Computed values

Calculations on the V_Ru–I complex in RuAl [Pm-3m] (I with 7 Ru and 7 Al neighbors, one Al leaving its site to form the antisite Al_Ru) with r²SCAN (remark: rough, from a coarse k-mesh) yield a defect relaxation volume of 10.8 Å^3.
Calculations on a Y atom (in C10H10O3Y; bonded to 8 C, and to 2 O of the surface) of the adsorbed product of the step O-Y(C5H5)2* + O3 → O-Y(C5H5)(C5H5O3)* (earlier: YCp3 binds at O-H and loses Cp as CpH) on α-cristobalite SiO2(101) surface with 4.9 single silanol groups per nm² (adsorption density 0.61 nm⁻²) with r2SCAN on r2SCAN+rVV10 geometries (remark: the product may have lower forms) yield an atoms-in-molecules (AIM) charge on Y in the ground state of 2.04 e, a Bader charge on Y in the core-hole state, including the charge of the hole of 2.15 e and an adsorbate's uptake of Bader electrons in response to core ionisation (overstates the charge transfer) of 0.19.
With ωB97X-D3(BJ), we obtain for the vapor-phase ligand metathesis of WH2(O)Cl2 with SiH4 giving WH3(O)Cl and SiH3Cl a reacting W-Cl bond length in reactant 1 of 2.27 Å, a Mayer bond order of the first reactant's reacting tungsten–chlorine bond of 1.09, a Hirshfeld charge q_W in reactant 1 of 0.60 e, a second reactant's reacting Si–H bond length of 1.48 Å, a MBO(Si–H) for the reacting bond in the second reactant of 0.96 and a Hirshfeld charge of the silicon atom in the second reactant of 0.29 e.
Calculations on an ordered monolayer of the alcohol C10H5F17O (R-OH → RO* + H*, R = 1H,1H,2H,2H-perfluorodecyl, H* on a surface anion) on bare anatase TiO2(101) (2.07 molecules per nm², 2 per cell) with optB88-vdW on rev-vdW-DF2 geometries (remark: not checked against measurements) yield a monolayer formation energy per molecule from the uncoated substrate and the vapor (negative values favorable) of -2.09 eV.
Calculations on the reaction OMe* → O* + CH3* (ligand's decomposition on a metal; following MeOH → OMe* + H) on bare Pt(111) facet (1.07 nm² surface cell) with transition-state theory on RPBE//r2SCAN+rVV10 (remark: not checked against measurements; its electronic state is in doubt) yield a log10[k(100 °C)/s⁻¹] of -4.7, a log10[k(200 °C)/s⁻¹] of -0.9, a log10[k(300 °C)/s⁻¹] of 1.5 and a log10[k(400 °C)/s⁻¹] of 3.3.
With RPBE on rescaled PBEsol geometries, we obtain for a free-standing (0001) slab, 0.79 nm thick, of Co [P6_3/mmc] (4-atomic-layer slab, ordered N adsorption on the top side at a coverage of 9.6 × 10¹⁴ atoms/cm², conduction along [11-20] at 300 K) (remark: not checked against measurements; a lower magnetic state may have been missed) a width-normalized ballistic conductance of 10.0 G₀/nm, a conductance per unit cross-section in the ballistic limit of 0.955 ×10¹⁵ S/m², a ballistic conductance per area normalized to the bulk value of 0.896, a conductivity ratio σ/σ_bulk assuming equal, constant relaxation times of 0.568, a majority-spin ballistic conductance fraction G_maj/(G_maj + G_min) of 41 % and a ballistic conductance ratio G/G_clean (same crystallographic direction) of 0.856.
With r²SCAN, we obtain for vanadium diffusion by exchange with a vacancy in Ru2Al3 [I4/mmm] (occupying the Al lattice site, associated with a missing Al atom) a Bader charge on V at the saddle point of 0.88 e, a local magnetic moment on V in the transition state of 0.94 μ_B, a transition-state relaxation volume of -7.1 Å^3, a d_min(V-Ru) at the TS of 2.39 Å and a d_min(V-Al) at the TS of 2.60 Å.
Calculations on the reaction Ni(iPr-dad)* → Ni* + iPr-dad* on Al-terminated Ni2Al3(10-11) (iPr-dad: 1,4-diisopropyl-1,4-diazabutadiene) with harmonic transition-state theory on r2SCAN+rVV10//rev-vdW-DF2 (remark: the same calculation in rev-vdW-DF2 missed its lab check on barriers; the surface itself rearranges; the barrier may be far too high, as the top wasn't joined to the reactant; no saddle, as the path falls straight to the products) yield a log10 of the backward rate constant in site⁻¹ s⁻¹ at 300 °C and unit coverages of 8.6.
With DD-RSH-CAM, we obtain for interstitial Pt in zinc-blende CdTe [F-43m] (remark: a lower state may be missing; a further charge may be stable; this method missed its lab check) a most positive stable charge of 1 e and a lower end of the stable charge-state range of 0.00 e.
Calculations on the reaction MoCp2Cl2(g) + 4 Zn(C2H5)2(g) → Mo(s) + 2 Zn(C2H5)Cl(g) + 2 Zn(g) + 2 CpH(g) + 6 C2H4(g) + 2 H2(g) with ωB97M(2) with measured sublimation enthalpies (remark: the same calculation in ωB97M-V missed its lab check) yield a change in enthalpy on reaction, ΔH, at 298 K of 5.02 eV.
With HSE06, we obtain for the Sc–La complex (Sc_Hf–La_Zr) in ordered Hf0.5Zr0.5O2 [Pc] (polar orthorhombic phase, Hf and Zr in alternate (001) planes, charge -1, spin 1/2, about C1 symmetry, nucleus: Hf with 7 O at 2.03 to 2.26 Å, 3.98 Å from the atom with the most spin) (remark: this charge is never the stable one; the isotropic part lacks core polarization) an isotropic component of the ¹⁷⁷Hf hyperfine tensor of 14.5 MHz and a ¹⁷⁷Hf anisotropic hyperfine parameter b (A∥ = a + 2b) of 4.20 MHz.
With r²SCAN, we obtain for B diffusion along the (21-31) twin boundary in hcp Ru (remark: this method missed its lab check) an energy difference between substitutional B and the most stable state of B there of 1.32 eV and an energy difference between interstitial B and the most stable state of B there of 0.00 eV.